DFT results

r2SCAN predicts that W5Mo in P4/mmm has a calculated energy gap of 0.00 eV.